Crystal	Space group	System	Method	Remark	Result
ScGaN2	P3m1	(11-20) surface, 8.4 Å film	r²SCAN	-	calculated Eg (direct) 2.187 eV
Co3Se4	C2/m, No. 12	-	PBEsol	-	net spin moment 0.0 μB per atom
PtCaSi3	I4mm, No. 107	Sc dopant on a Ca site (Sc_{Ca}), substituted fraction x = 1/5	r²SCAN	-	substitution energy E_sub 0.5 eV
AlInScN3	P3m1, No. 156	neutral Sc vacancy (V_{Sc}), supercell size: 24 atoms, reference: pure elements	r²SCAN	doubtful: it includes the strain energy of another functional's geometry	defect formation energy 9.2 eV
TlGaTe2	I4/mcm	(100) surface, 12.5 Å film	LDA	-	E_vac − E_CBM 4.9 eV
(11-20)-oriented GaBAs2 surface	R3m, No. 160	14.9 Å thick film	HSE06@PBE	-	calculated Eg (direct) 1.118 eV
Bi2Te2S	R3m, No. 160	2D sheet, 1 layer thick	PBE+D3(BJ)	doubtful	IP 5.3 eV
PdIrTi2Si4	Pm, No. 6	neutral Pd vacancy (V_{Pd}), supercell size: 32 atoms	LAK	-	DOS near EF (about ±0.4 eV) 0.427 states/eV per atom
WGeSi	Cmcm	-	PBE	-	cell volume per atom 15 Å^3/atom
Al2PAs	P3m1	neutral As vacancy, 36-atom cell, from the pure elements	PET-OMat-S (machine-learned potential)	-	defect formation energy 3.5 eV
ordered In0.5Al0.5N	P3m1, No. 156	neutral N vacancy (V_{N}) (next to 1 Al and 3 In), supercell size: 36 atoms	WC	doubtful	total spin moment per cell 0.000 Bohr magnetons; largest single-site spin moment (m_max) 0.000 Bohr magnetons
ZrHf2S5Se	P3m1, No. 156	I dopant on a Se site (I_{Se}), substituted fraction x = 1/4	LDA	doubtful	total spin moment per cell 0.002 Bohr magnetons; largest single-site spin moment (m_max) 0.000 Bohr magnetons
(010)-oriented TiSc2SiO7 surface	Cm, No. 8	4.3 Å thick film	rigid-ion Morse (force field)	-	surface formation energy 1.6 J/m²
L12 In3Y	-	-	r2SCAN+D3(BJ)	doubtful	DOS near EF (about ±0.4 eV) 0.357 states/eV per atom
CdZnSeTe	R3m	Al substituting for Zn, 25% Al	PBE	-	a-axis length 4.396 angstrom; cell length c 21.60 angstrom; avg. dopant–NN distance (4 neighbors) 2.601 angstrom; lattice volume change on a per-atom basis 2.113 %
Ga2AlAs3	Cm	under -1.6% of biaxial strain in the (10-10) plane ({211} on the underlying cubic axes)	AM05	-	calculated widest gap in the density of states around EF 0.517 eV; calculated electronic gap between occupied and empty levels 0.517 eV